Calculations on SiO₂ (silicon(IV) oxide) [No. 119] with PBEsol yield a net magnetic moment μ of 0.00 μB/atom.